1. interstitial oxygen in amorphous indium gallium oxide (In:Ga = 1:1), charge -2, as an oxide ion, with O bonded to Ga at 1.93 Å, Ga at 2.03 Å, In at 2.17 Å, In at 2.32 Å: r²SCAN (remark: a learned potential made the glass) highest harmonic wavenumber of the defect's atoms, with the host held 528 cm-1, Bader charge of that O -1.31 e
2. chlorine interstitial (Cl_i) in a-In-Ga-Zn-O with In:Ga:Zn = 4:2:3, charge -1, as a chloride ion, with Cl bonded to Zn at 2.39 Å, Zn at 2.44 Å, Zn at 2.54 Å: r²SCAN (remark: a learned potential made the glass) highest harmonic wavenumber of the defect's atoms, with the host held 266 cm-1, Bader charge of that Cl -0.68 e